Computed values

At the r²SCAN+rVV10 level, a RbI (110)/CsS (101) stack shows a work of separation per unit area of 0.264 J m⁻², a shortest interatomic distance across the interface of 3.35 angstrom and an interfacial dipole of 0.840 eV.
According to r²SCAN+rVV10 with HSE06 band edges, the Li2Te (111)/Sm2O2Se (01-11) heterojunction, lattice match 2 (remark: 4f levels left out) has a VBO (film − the substrate) of 0.481 eV and a CBO (film − the substrate) of 0.429 eV.
According to r²SCAN+rVV10, a SrO (100)/MnS (100) stack has a work of separation per unit area of 1.11 J m⁻², a shortest interatomic distance across the interface of 2.14 angstrom and an interfacial dipole of -2.98 eV.
At the r²SCAN+rVV10 level, a PdCoO2 (0001)/TiSb2 (110) stack shows a work of separation per unit area of 4.14 J m⁻², a shortest interatomic distance across the interface of 2.52 angstrom and a V_CPD of -0.193 eV.
According to DFT (r2SCAN), InTi3B4 (#187) has a first-step aluminum uptake by weight of starting material of 10.7 %.
According to r²SCAN with HSE06 band edges, Pt on InGaAs2(110) (remark: this method failed a lab check: a barrier's change between two contacts on one III–V crystal; this method failed a lab check: a barrier's change between two nitrides or other such compounds on Si or Ge) has a φ_Bn of 0.102 eV and a φ_Bp of 0.417 eV.
According to r²SCAN+rVV10 with HSE06 band edges, monolayer HfSSe stacked on monolayer Mo0.5W0.5Te2 (remark: unreliable, as it has next to no gap) has a CBO (top layer − the bottom layer) of -1.06 eV.
According to r²SCAN with HSE06 band edges, a K/AlP (110) stack (remark: this method failed a lab check: a barrier's change between two contacts on one III–V crystal; this method failed a lab check: a barrier's change between two nitrides or other such compounds on Si or Ge) has a φ_Bn of 0.406 eV and a φ_Bp of 1.85 eV.
According to r²SCAN+rVV10 with HSE06 band edges, P63mc BeO(0001)B on Pnma LaGaO3(110), fit 2 has a VBO (film − the substrate) of 0.760 eV and a CBO (film − the substrate) of 4.85 eV.
At the r²SCAN+rVV10 with HSE06 band edges level, a Co2FeAl (100) contact on KMgF3 (100) (remark: this method failed a lab check: a barrier's change between two metals on one substrate) shows a φ_Bn of 3.20 eV and a φ_Bp of 6.60 eV.
At the HSE06 + spin-orbit coupling level, InAs/In0.3125Al0.6875As0.875Sb0.125 on InAs0.25P0.75(001) shows a CBO (second layer − the first layer) of 0.915 eV, a VBO (first layer − the second layer) of 0.216 eV, a computed band gap of the first layer of 0.318 eV and a computed band gap of the second layer of 1.45 eV.
According to DFT (r2SCAN), Zr3P (#63) has a modulus of elasticity in shear of 56 GPa and a modulus of elasticity of 147 GPa.